DFT results

* Nb5Bi2 (I4/mmm): r²SCAN total magnetic moment per atom 0.00 μB/atom
* tetragonal Ca2MgIn3 (No. 123): r²SCAN total magnetic moment per atom 0.00 μB/atom